Q: What does r2SCAN ΔSCF on r2SCAN+rVV10 geometries give for a surface Zn atom (bonded to 5 O; 1.0 Å below the adsorbate-free surface's top heavy atom; one of 2 alike) beside the adsorbed product of the step OH* + aniline → NHPh* + H2O on hydroxylated wz-ZnO(0001) (5.6 μ-OH nm⁻²) (adsorbed at an areal density of 0.92/nm²) (remark: the slab has an unscreened polarization field; the slab's own field lowers the top's lines by roughly 0.2 eV against the substrate's; its calibration, in a metal, may not carry over; the product may have lower forms)?
A: The E_B(Zn 2p3/2) (adsorbate-free surface E_vac = 0, calibrated to one experimental line) is 1024.17 eV.

Task: estimate the rev-vdW-DF2 result for cyclo[CH2CH2CH2CH2CH2] adsorbed on Al/Rh-terminated RhAl(110) (remark: this method missed its lab check on binding energies).
Answer: Gibbs adsorption energy within the harmonic approximation at 200 °C and 10 Pa 0.58 eV, Gibbs adsorption energy within the harmonic approximation at 300 °C and 10 Pa 0.83 eV and Gibbs adsorption energy within the harmonic approximation at 400 °C and 10 Pa 1.07 eV

Q: What does CCSD(T)-corrected RPA+rSE//r2SCAN+rVV10 give for SiH₂Cl₂ on a Si(100)-(2×1) slab whose dimers each hold one OH and one H, with all OH on the same side of the row (undissociated, 0.85 molecules/nm²) (remark: not checked against measurements)?
A: The adsorption energy E_ads (negative = exothermic) is -0.44 eV.

Task: estimate the rev-vdW-DF2 on r2SCAN+rVV10 geometries result for one He atom in amorphous Al2O3 (at one cell's lowest site, centred 2.59 Å from the nearest atom of the undisturbed glass, closest contact He to O 2.63 Å) (remark: not checked against measurements; a learned potential made the glass).
Answer: incorporation energy relative to the isolated gas species (negative if bound) 0.08 eV

Task: estimate the PBEsol on HSE06 geometries result for a Si vacancy defect in beta-silicon nitride [P6₃/m] (charge 0, spin 1, about Cs symmetry, nucleus: Si with 4 N at 1.71 to 1.74 Å, 1.71 Å from the atom with the most spin, mean of 2 alike).
Answer: atomic spin population (Voronoi partitioning) 0.004 electrons

Q: What does scalar-relativistic r2SCAN give for an isolated system of one neutral silicon atom and one neutral germanium atom (ΔE = E_pair − ΣE_atom, lowest electronic state identified) (remark: not checked against measurements)?
A: The V(r = 0.5 Å) is 888.6 eV, the V(r = 0.6 Å) is 509.7 eV, the V(r = 0.7 Å) is 289.4 eV, the V(r = 0.8 Å) is 169.9 eV, the V(r = 0.9 Å) is 104.5 eV and the V(r = 1 Å) is 66.74 eV.

Q: What does harmonic transition-state theory on RPBE//rev-vdW-DF2 give for the reaction CHCHCHCC* → CCHCHCC* + H* on Ru(10-11)?
A: The 200 °C forward rate constant, log10(k/s⁻¹) is 9.4, the 300 °C forward rate constant, log10(k/s⁻¹) is 10.1, the 400 °C forward rate constant, log10(k/s⁻¹) is 10.6 and the 300 °C reverse rate constant per site at unit coverages, log10(k/s⁻¹) is 5.4.

Q: What does transition-state theory on rev-vdW-DF2 on r2SCAN+rVV10 geometries give for one HF molecule in Si₄₀C₄₄H₆₀ model of a-SiC:H at 42 at% H (remark: not checked against measurements; the glass is a bond-switching model; may hold only below about 10^4 Pa; uncertain by an order of magnitude or more; a real film may be far more permeable)?
A: The median log10 gas permeability over 5 cells (mol·m⁻¹·s⁻¹·Pa⁻¹, dilute limit, 25 °C) is -29.3.